compound, symmetry, system, method, remark, result
Nb3ZnMg2, No. 123, -, r2SCAN meta-GGA, -, N(E) within ~0.4 eV of EF 0.654 states/eV per atom
Sc6GeAs2Te3, No. 2, "neutral antisite germanium on the scandium sublattice (next to 3 As and 3 Te), 36-atom supercell", r2SCAN meta-GGA, -, N(E) within ~0.4 eV of EF 0.351 states/eV per atom
NbCoNiAl, F-43m, -, r2SCAN meta-GGA, -, N(E) within ~0.4 eV of EF 0.651 states/eV per atom; spin polarisation of the electronic states near the Fermi level -41.51 %; maximum local spin moment 1.450 Bohr magnetons
YRuGa5, No. 123, "silver atom occupying a ruthenium lattice site, substituted fraction x = 1/4", HSEsol, -, N(E) within ~0.4 eV of EF 0.247 states/eV per atom
Y2PdGa, P21/m, -, SCAN+rVV10, -, N(E) within ~0.4 eV of EF 0.634 states/eV per atom
Ti2TaAl3, No. 65, -, optPBE-vdW, -, N(E) within ~0.4 eV of EF 0.682 states/eV per atom
TaNbCu3Al3, No. 99, "neutral antisite aluminum on the niobium sublattice, 32-atom supercell", HSE06 hybrid DFT, -, N(E) within ~0.4 eV of EF 0.341 states/eV per atom
TiMo2AlC2, No. 194, "lead atom occupying a molybdenum lattice site, substituted fraction x = 1/16", GGA-PBEsol, -, N(E) within ~0.4 eV of EF 0.462 states/eV per atom
BaIr, No. 194, "neutral carbon interstitial defect, 32-atom supercell", HSE06 hybrid DFT, doubtful, N(E) within ~0.4 eV of EF 0.383 states/eV per atom
Pt2Pd4GeSi2, No. 1, -, GGA-PBEsol, -, N(E) within ~0.4 eV of EF 0.218 states/eV per atom
Zn2Al7, P-31m, "Cd substituting for Zn, 1 in 6", GGA-PBEsol, doubtful, N(E) within ~0.4 eV of EF 0.338 states/eV per atom
L12-ordered CoPt3, -, "vanadium atom occupying a cobalt lattice site, substituted fraction x = 1/8", GGA-PBEsol, doubtful, N(E) within ~0.4 eV of EF 1.324 states/eV per atom; spin polarisation of the electronic states near the Fermi level -41.01 %; total magnetic moment per cell 18.61 Bohr magnetons; maximum local spin moment 1.990 Bohr magnetons
La5Rh2Au, No. 69, "ruthenium atom occupying a rhodium lattice site, substituted fraction x = 1/8", HSE06 hybrid DFT, -, N(E) within ~0.4 eV of EF 0.872 states/eV per atom
PtBi2 (platinum dibismuthide), No. 164, "neutral oxygen interstitial defect, 27-atom supercell", r2SCAN meta-GGA, doubtful, N(E) within ~0.4 eV of EF 0.534 states/eV per atom
Co4Ni8Cu, No. 12, -, GGA-PBEsol, -, N(E) within ~0.4 eV of EF 1.207 states/eV per atom; spin polarisation of the electronic states near the Fermi level -65.78 %; shear modulus (VRH average) 111.5 GPa; VRH Young's modulus 287.8 GPa; maximum local spin moment 1.723 Bohr magnetons; Poisson's ratio from the Hill-averaged bulk and shear moduli 0.290
Ba6GaBi2, P-62m, -, rVV10, -, N(E) within ~0.4 eV of EF 1.093 states/eV per atom
Mg6ZnIn2, No. 189, -, r2SCAN meta-GGA, -, N(E) within ~0.4 eV of EF 0.366 states/eV per atom
MgScRhPt, No. 216, "neutral platinum vacancy, 32-atom supercell", GGA-PBEsol, -, N(E) within ~0.4 eV of EF 0.451 states/eV per atom
BaIn2Sb, P4mm, -, MS-B86bl, -, N(E) within ~0.4 eV of EF 0.290 states/eV per atom
Ba2Sr3Ga5Sn, No. 187, -, GGA-PBEsol, -, N(E) within ~0.4 eV of EF 0.382 states/eV per atom
YHfGe, No. 129, "neutral antisite yttrium on the hafnium sublattice, 24-atom supercell", r2SCAN meta-GGA, -, N(E) within ~0.4 eV of EF 0.694 states/eV per atom
MoN, P3m1, "Cr substituting for Mo, 1 in 18", r2SCAN meta-GGA, -, N(E) within ~0.4 eV of EF 0.524 states/eV per atom; spin polarisation of the electronic states near the Fermi level 2.29 %; total magnetic moment per cell 2.773 Bohr magnetons; maximum local spin moment 2.720 Bohr magnetons
SrCa2YPt, P4/mmm, "neutral Ca vacancy (site 2 of 2), 30-atom cell", HISS, -, N(E) within ~0.4 eV of EF 0.691 states/eV per atom
Ta2W2MoRu5, P2/m, "neutral Ta vacancy, 30-atom cell", GGA-PBEsol, -, N(E) within ~0.4 eV of EF 0.555 states/eV per atom
Sc3Co2Al4, P-6, -, DFT-LDA, -, N(E) within ~0.4 eV of EF 0.610 states/eV per atom; spin polarisation of the electronic states near the Fermi level -8.88 %; maximum local spin moment 0.493 Bohr magnetons
Ca4Zr3TaN8, R-3m, "Hf substituting for Zr, 1 in 6", HSE06 hybrid DFT, -, N(E) within ~0.4 eV of EF 0.114 states/eV per atom
Mn4Co4Si3Ge, No. 6, -, GGA-PBEsol, "doubtful: the average over energy may be far from the value at the Fermi level itself, and can even change the other way", N(E) within ~0.4 eV of EF 0.706 states/eV per atom
MgAu5Ag2, No. 12, "neutral antisite silver on the magnesium sublattice, 32-atom supercell", HSE06 hybrid DFT, -, N(E) within ~0.4 eV of EF 0.244 states/eV per atom
PrBi2O4Br, No. 123, "neutral antisite bromine on the bismuth sublattice, 32-atom supercell", GGA-PBEsol, -, N(E) within ~0.4 eV of EF 0.821 states/eV per atom; spin polarisation of the electronic states near the Fermi level 85.86 %; total magnetic moment per cell 4.006 Bohr magnetons; maximum local spin moment 1.198 Bohr magnetons
NbMoSe4, No. 160, "neutral interstitial niobium, 24-atom supercell", rVV10, "doubtful: the average over energy may be far from the value at the Fermi level itself, and can even change the other way", N(E) within ~0.4 eV of EF 0.490 states/eV per atom
NbMo3Se6Te2, No. 1, "bismuth atom occupying a tellurium lattice site (next to 1 Mo and 2 Nb), substituted fraction x = 1/4", HSE12s, "doubtful: the average over energy may be far from the value at the Fermi level itself, and can even change the other way", N(E) within ~0.4 eV of EF 0.146 states/eV per atom
Nb2W3MoC6, No. 25, -, r²SCAN+SOC, -, N(E) within ~0.4 eV of EF 0.434 states/eV per atom